MACE-MPA-0 (machine-learned potential) predicts that the Ca2Sc2Sb2P(100) surface [I4/mmm] (t_film = 12.1 Å) has a surface energy per unit area of 0.65 J/m^2.

r²SCAN+SOC gives RuCuPt3Al2 [I4mm] (remark: doubtful: it includes the strain energy of another functional's geometry) an E_mix (ref. RuCu4Al2 and RuPt4Al2, both I4mm) of -121.6 meV atom⁻¹.